Calculated properties

| formula | symmetry | theory | result |
|---|---|---|---|
| Nb3VC2As2 | P3m1 | DFT (r2SCAN) | mean imaginary dielectric constant ε₂ due to interband transitions at wavelengths of 800 to 2500 nm 36 |
| K3NpO4(OH)2 | Pccn | r²SCAN shifted to the HSE06 gap | direct absorption onset at α = 1 μm⁻¹ 4.42 eV; theoretical onset–gap separation (E_onset − E_gap) 0.90 eV; direct absorption onset at α = 10 μm⁻¹ 4.70 eV; direct absorption coefficient at 589 nm 0.00 per μm; theoretical maximum power conversion efficiency of a 0.5 μm thick solar cell from direct absorption 0.2 % |
| LaPdCuSn2 | No. 11 | DFT (r2SCAN) | optical absorption per unit volume of a small spherical particle in water between 400 and 700 nm 19 μm²/μm³; optical absorption per unit volume of a small spherical particle in water between 700 and 1350 nm 8.2 μm²/μm³ |
| SrCaAl | No. 63 | DFT (r2SCAN) | real part of the dielectric function at 633 nm -6.5; ε_2 at 633 nm 9.6 |
| H2SO5 | No. 61 | r²SCAN+rVV10 | effective hole mass parallel to b 3.6 mₑ; hole effective mass along a 6.6 mₑ; m_h* (∥ c) 8.7 mₑ |
| Mg3ZrPt2 | No. 26 | DFT (r2SCAN) | total DOS at the Fermi energy calculated with SOC 0.50 per eV per atom; spin-orbit-corrected cohesive energy E_coh 4.26 eV atom⁻¹ |
| Ce3NiSi3 | No. 44 | DFT (r2SCAN) | Ce 5d contribution to N(E_F) in states per eV per Ce atom 0.58; Ce 4f contribution to N(E_F) in states per eV per Ce atom 1.55; Ni 3d contribution to N(E_F) in states per eV per Ni atom 0.30; Si 3p contribution to N(E_F) in states per eV per Si atom 0.18 |
| SrGdCuSe2S | Cmcm | DFT (r2SCAN) | size of the Gd NMR quadrupolar coupling C_Q 49.1 MHz; highest zero-field quadrupole resonance frequency of the Gd nuclei 28.0 MHz; V_zz at the Cu nucleus -0.39 ×10²¹ V/m²; EFG asymmetry parameter η at the Cu site 0.16; size of the Cu NMR quadrupolar coupling C_Q 2.05 MHz; highest zero-field quadrupole resonance frequency of the Cu nuclei 1.03 MHz |
| Ti2Cr3Mn | R-3m | DFT (r2SCAN) | theoretical energy gap 0.00 eV |
| Rb2AmTe3O12 | No. 166 | DFT (r2SCAN) | occupation n_4p per Rb atom 6.0; VBM-referenced center of mass of the occupied Rb 4p partial DOS -9.85 eV; occupation n_6d per Am atom 1.4; VBM-referenced center of mass of the occupied Am 6d partial DOS -3.89 eV; occupation n_5f per Am atom 5.9; VBM-referenced center of mass of the occupied Am 5f partial DOS -1.08 eV |
| ThIrIn5 | No. 123 | DFT (r2SCAN) | total DOS at the Fermi energy calculated with SOC 0.50 per eV per atom |
| ZrTiC | C2/m | DFT (r2SCAN) | 450 nm reflectance 37 %; 550 nm reflectance 42 %; 633 nm reflectance 46 %; 650 nm reflectance 48 % |
| Y2MnHfO6 | No. 14 | hybrid DFT (HSE06) | theoretical smallest direct gap 4.63 eV; theoretical band gap including spin-orbit coupling 4.62 eV |
| CsBaAsS4 | No. 62 | r²SCAN+rVV10 | K/μ 2.18; longitudinal elastic wave velocity (v_l) 3.22 km/s; S-wave velocity V_S 1.72 km/s; average sound velocity 1.92 km/s; Debye temperature (Θ_D) 185 K; lower limit of lattice thermal conductivity 0.39 W m⁻¹ K⁻¹ |
| Rb2RuCl4F2 | No. 12 | r²SCAN+rVV10 | magnetic moment per atom 0.00 μ_B/atom |
| Ca3Ag8In | R3m | DFT (r2SCAN) | V_zz at the In nucleus 1.53 ×10²¹ V/m²; EFG asymmetry parameter η at the In site 0.00; size of the In NMR quadrupolar coupling C_Q 28.6 MHz; highest zero-field quadrupole resonance frequency of the In nuclei 4.77 MHz |